| Formula | Case | Method | Remark | Result |
|---|---|---|---|---|
| non-crystalline HfO2 with 6.7 surface OH groups per square nanometer | reaction [C6H5N]H* + Hf(NEtMe)4 → [C6H5N]Hf(NEtMe)3* + HNEtMe (Hf(NEtMe)4 = tetrakis(ethylmethylamido)hafnium) at a full inhibitor layer of aniline (bound by aniline + OH* → C6H6N* + H2O; 4.2 per nm²), less one molecule per cell,, 1.19 nm² slab cell, gas phase at 10 Pa | transition-state theory on optB88-vdW//r2SCAN+rVV10 | not checked against measurements; crowded by its periodic images; one patch of a glass that a learned potential made; with estimated vibrations | Arrhenius activation energy for reaction from the adsorbed state (250 °C) 0.94 eV; log10 of the surface reaction rate constant relative to the adsorbed state, k in s⁻¹, T = 250 °C 3.9 |
| Si0.5Ge0.5(100)-(2×1):H (1 H per dimer atom) | reaction Ge-H* + Ru(tmm)(CO)3 → Ge-Ru(CO)3(tmm·H)* (Ru(tmm)(CO)3 = tricarbonyl(trimethylenemethane)ruthenium), 1.22 nm² slab cell, gas phase at 10 Pa | transition-state theory on optB88-vdW//r2SCAN+rVV10 | r2SCAN+rVV10 missed its lab check on sticking probabilities; from a constrained structure, not a true saddle; one random arrangement of the alloy; with estimated vibrations | Arrhenius activation energy for reaction from the adsorbed state (250 °C) 1.40 eV; log10 of the surface reaction rate constant relative to the adsorbed state, k in s⁻¹, T = 250 °C -1.3; log10 of the back-reaction rate constant in s⁻¹ at 250 °C -5.7; decadic logarithm of the reaction probability per incident molecule at 250 °C -13.8 |
| bare ruthenium(0001) | reaction HfCp(NMe2)3 → C11H22HfN3* + H* (by C-H scission; HfCp(NMe2)3 = (cyclopentadienyl)tris(dimethylamido)hafnium) at a full inhibitor layer of trichloro(propyl)silane (bound by Si(nPr)Cl3 → SiC3H7Cl* + 2 Cl*; 1.3 per nm²), 1.57 nm² slab cell, gas phase at 10 Pa | transition-state theory on rev-vdW-DF2//r2SCAN+rVV10 | not checked against measurements; the inhibitors move aside, over an unknown barrier; with estimated vibrations | Arrhenius activation energy for reaction from the adsorbed state (250 °C) 1.19 eV; log10 of the surface reaction rate constant relative to the adsorbed state, k in s⁻¹, T = 250 °C 1.6; log10 of the back-reaction rate constant in s⁻¹ at 250 °C 7.9; decadic logarithm of the reaction probability per incident molecule at 250 °C 0.0 |
| bare molybdenum(110) | reaction Si(NCO)4 → Si(NCO)3* + NCO*, 1.12 nm² slab cell, gas phase at 10 Pa | transition-state theory on rev-vdW-DF2//r2SCAN+rVV10 | this method missed its lab check on sticking probabilities | Arrhenius activation energy for reaction from the adsorbed state (250 °C) 0.89 eV; log10 of the surface reaction rate constant relative to the adsorbed state, k in s⁻¹, T = 250 °C 5.1; log10 of the back-reaction rate constant in s⁻¹ at 250 °C 5.3; log10 of the forward rate per site in s⁻¹ at 250 °C, ignoring the reverse reaction 4.2 |
| non-crystalline Al2O3 with 7.2 surface OH groups per square nanometer | reaction Mo(CO)6 → Mo(CO)5* + CO at a full inhibitor layer of (dimethylamino)dimethyl(octyl)silane (bound by SiMe2(nOct)(NMe2) + H* → SiC10H23* + C2H7N; 2.7 per nm²), less one molecule per cell,, 1.11 nm² slab cell, gas phase at 10 Pa | transition-state theory on rev-vdW-DF2//r2SCAN+rVV10 | not checked against measurements; an unconfirmed saddle; one patch of a glass that a learned potential made; the slab has a lower form; with estimated vibrations | Arrhenius activation energy for reaction from the adsorbed state (250 °C) 1.89 eV; log10 of the surface reaction rate constant relative to the adsorbed state, k in s⁻¹, T = 250 °C -6.0; log10 of the back-reaction rate constant in s⁻¹ at 250 °C 7.1; decadic logarithm of the reaction probability per incident molecule at 250 °C -18.6 |
| amorphous Si3N4 film surface with NH2 and NH site densities of 4.3 and 4.3 nm⁻², respectively | reaction [C5H7O2]* + Hf(OtBu)4 → OtBu* + [C5H7O2]Hf(OtBu)3 (Hf(OtBu)4 = tetrakis(tert-butoxo)hafnium) at a full inhibitor layer of acetylacetone (enol) (bound by Hacac + NH2* → C5H7O2* + NH3; 3.4 per nm²), 1.16 nm² slab cell, gas phase at 10 Pa | transition-state theory on r2SCAN+rVV10 | not checked against measurements; crowded by its periodic images; from a constrained structure, not a true saddle; its edge-sharing tetrahedra may be unusually reactive; one patch of a glass that a learned potential made; the slab has a lower form; with estimated vibrations | Arrhenius activation energy for reaction from the adsorbed state (250 °C) 7.03 eV; log10 of the forward prefactor in s⁻¹ at 250 °C, with the adsorbed state as the initial state 10.0; log10 of the surface reaction rate constant relative to the adsorbed state, k in s⁻¹, T = 250 °C -57.6 |
| amorphous SiO2 dried to 1.4 free OH per nm², with strained Si atoms exposed | reaction [C2H6N]* + MoCl5 → Cl* + [C2H6N]MoCl4 at a full inhibitor layer of (dimethylamino)trimethylsilane (bound by SiMe3(NMe2) → SiC3H9* + C2H6N*; 0.7 per nm²), 1.45 nm² slab cell, gas phase at 10 Pa | transition-state theory on rev-vdW-DF2//r2SCAN+rVV10 | not checked against measurements; one patch of a glass that a learned potential made; the slab has a lower form; with estimated vibrations | Arrhenius activation energy for reaction from the adsorbed state (400 °C) 1.55 eV; log10 of the surface reaction rate constant relative to the adsorbed state, k in s⁻¹, T = 400 °C 0.0; log10 of the back-reaction rate constant in s⁻¹ at 400 °C 1.7; decadic logarithm of the reaction probability per incident molecule at 400 °C -11.4 |
| amorphous TiO2 with 4.1 OH per nm² | reaction O-H* + Ru(EtCp)2 → O-Ru(EtCp)* + EtCpH (Ru(EtCp)2 = bis(ethylcyclopentadienyl)ruthenium) at a full inhibitor layer of acetic acid (bound by AcOH + OH* → C2H3O2* + H2O; 4.1 per nm²), less one molecule per cell,, 1.46 nm² cell, gas at 10 Pa | transition-state theory on optB88-vdW//r2SCAN+rVV10 | not checked against measurements; an unconfirmed saddle; one patch of a glass that a learned potential made; with estimated vibrations | Arrhenius activation energy for reaction from the adsorbed state (250 °C) 2.08 eV; log10 of the surface reaction rate constant relative to the adsorbed state, k in s⁻¹, T = 250 °C -7.3; log10 of the back-reaction rate constant in s⁻¹ at 250 °C 0.4; decadic logarithm of the reaction probability per incident molecule at 250 °C -13.7 |
| TiN(100) (clean surface) | reaction Ru(dmbd)(CO)3 → Ru(dmbd)(CO)2* + CO* (Ru(dmbd)(CO)3 = tricarbonyl(2,3-dimethylbutadiene)ruthenium) at a full inhibitor layer of aniline (bound by aniline → C6H6N* + ½ H2; 4.5 per nm²), 1.78 nm² slab cell, gas phase at 10 Pa | transition-state theory on rev-vdW-DF2//r2SCAN+rVV10 | not checked against measurements; from a constrained structure, not a true saddle; its electronic state is in doubt; the inhibitors move aside, over an unknown barrier; with estimated vibrations | Arrhenius activation energy for reaction from the adsorbed state (250 °C) 4.21 eV; log10 of the surface reaction rate constant relative to the adsorbed state, k in s⁻¹, T = 250 °C -28.7; decadic logarithm of the reaction probability per incident molecule at 250 °C -44.7 |
| bare Cu(111) | reaction MoCl5 → MoCl4* + Cl* at a full inhibitor layer of 3-hexyne (bound by hexyne → C6H9* + ½ H2; 2.7 per nm²), less one molecule per cell,, 1.48 nm² cell, gas at 10 Pa | transition-state theory on r2SCAN+rVV10 | not checked against measurements; an unconfirmed saddle; the inhibitors move aside, over an unknown barrier; with estimated vibrations | Arrhenius activation energy for reaction from the adsorbed state (400 °C) 0.27 eV; log10 of the forward prefactor in s⁻¹ at 400 °C, with the adsorbed state as the initial state 13.2; log10 of the surface reaction rate constant relative to the adsorbed state, k in s⁻¹, T = 400 °C 11.2; log10 of the back-reaction rate constant in s⁻¹ at 400 °C 12.3; log10 of the forward rate per site in s⁻¹ at 400 °C, ignoring the reverse reaction 4.1 |
| bare tungsten(110) | reaction ZrCl4 → ZrCl3* + Cl* at a full inhibitor layer of aniline (bound by aniline → C6H6N* + ½ H2; 2.0 per nm²), less one molecule per cell,, 1.48 nm² slab cell, gas phase at 10 Pa | transition-state theory on optB88-vdW//r2SCAN+rVV10 | not checked against measurements; with estimated vibrations | Arrhenius activation energy for reaction from the adsorbed state (250 °C) 0.31 eV; log10 of the surface reaction rate constant relative to the adsorbed state, k in s⁻¹, T = 250 °C 10.1; log10 of the back-reaction rate constant in s⁻¹ at 250 °C 12.8; log10 of the forward rate per site in s⁻¹ at 250 °C, ignoring the reverse reaction 4.2 |
| Cu2O(100) with 5.6 bridging OH per nm² (a model of copper's native oxide) | reaction [C2H5O]* + MoCl5 → Cl* + [C2H5O]MoCl4 at a full inhibitor layer of ethanol (bound by EtOH + OH* → C2H5O* + H2O; 5.6 per nm²), 1.43 nm² cell, gas at 10 Pa | transition-state theory on optB88-vdW//r2SCAN+rVV10 | not checked against measurements; from a constrained structure, not a true saddle; the adsorbed precursor is ionized, so this holds only at about one per cell; with estimated vibrations | Arrhenius activation energy for reaction from the adsorbed state (400 °C) 1.05 eV; log10 of the surface reaction rate constant relative to the adsorbed state, k in s⁻¹, T = 400 °C 5.3 |
| bare C54-TiSi2(001) slab | reaction HfCl4 → HfCl3* + Cl* at a full inhibitor layer of acetylacetone (enol) (bound by Hacac → C5H7O2* + H*; 2.6 per nm²), 1.57 nm² slab cell, gas phase at 10 Pa | transition-state theory on optB88-vdW//r2SCAN+rVV10 | not checked against measurements; an unconfirmed saddle; other bonds change too; the inhibitors move aside, over an unknown barrier; the slab has a lower form; with estimated vibrations | Arrhenius activation energy for reaction from the adsorbed state (250 °C) 1.17 eV; log10 of the surface reaction rate constant relative to the adsorbed state, k in s⁻¹, T = 250 °C 1.9; log10 of the back-reaction rate constant in s⁻¹ at 250 °C 9.5; log10 of the forward rate per site in s⁻¹ at 250 °C, ignoring the reverse reaction -7.2 |
| non-crystalline Ta2O5 with 4.7 surface OH groups per square nanometer | reaction OH* + BuPO3H2 → O2P(OH)Bu* + H2O (BuPO3H2 = butylphosphonic acid), 1.27 nm² slab cell, gas phase at 10 Pa | transition-state theory on optB88-vdW//r2SCAN+rVV10 | r2SCAN+rVV10 missed its lab check on sticking probabilities; a higher saddle may lie on the way; a lower path may exist; one patch of a glass that a learned potential made; the slab has a lower form; with estimated vibrations | Arrhenius activation energy for reaction from the adsorbed state (250 °C) 0.16 eV; log10 of the surface reaction rate constant relative to the adsorbed state, k in s⁻¹, T = 250 °C 12.0; log10 of the back-reaction rate constant in s⁻¹ at 250 °C 12.4; decadic logarithm of the reaction probability per incident molecule at 250 °C 0.0 |
| H/Si(100)-(2×1) at one H per dimer atom | reaction Si-H* + Hacac → Si-acac* + H2 (Hacac = acetylacetone (enol)), 1.18 nm² slab cell, gas phase at 10 Pa | transition-state theory on r2SCAN+rVV10 | this method missed its lab check on sticking probabilities; a higher saddle may lie on the way | Arrhenius activation energy for reaction from the adsorbed state (250 °C) 1.18 eV; log10 of the forward prefactor in s⁻¹ at 250 °C, with the adsorbed state as the initial state 12.4; log10 of the surface reaction rate constant relative to the adsorbed state, k in s⁻¹, T = 250 °C 1.0; log10 of the back-reaction rate constant in s⁻¹ at 250 °C -2.5; decadic logarithm of the reaction probability per incident molecule at 250 °C -13.3 |